First-principles data

- ThRh2Si2 in I4/mmm: PET-MAD-S 1.6 (machine-learned potential) formation energy -1.16 eV per atom